First-principles data

K2SrO2 in P-3m1
functional: MACE-MPA-0 (machine-learned potential)
bulk modulus: 13 GPa

Ta<sub>7</sub>Ti in #123, uniaxially strained by -1% along [001]
functional: PBEsol
density of states within about 0.2 eV of the Fermi level: 1.515 states/eV per atom
energy relative to the unstrained cell: 0.920 meV/atom
uniaxial stress, positive in tension: -1.657 GPa